First-principles data

Calculations on HfV2O6 (space group C222, orthorhombic) (under biaxial strain of -3% in the (100) plane) with PBE yield a net magnetic moment μ of 0.22 Bohr magnetons per atom.
Calculations on CsCl-type NiMn (at 10 GPa) with PBEsol yield a net magnetic moment μ of 2.14 Bohr magnetons per atom.
With PBEsol, we obtain for Y6CoBr10 (space group P-1) (-3% uniaxial strain along [100], other dimensions held) a net magnetic moment μ of 0.06 Bohr magnetons per atom.
With LDA, we obtain for Sr2Mn2O5 (space group P4/mmm) (spins ferromagnetic) a net magnetic moment μ of 0.75 Bohr magnetons per atom.